Simulation summary

actinium titanium oxide (Ac2TiO5) in #33 by DFT (r2SCAN) => density 7.18 g/cm³, energy above competing phases -6 meV/atom, cohesive energy 6.89 eV/atom
intermetallic CaScPd6 in #123 by DFT (r2SCAN) => density 9.15 g/cm³, energy above competing phases 25 meV/atom, cohesive energy 4.53 eV/atom, states at Fermi level 0.73 per eV per atom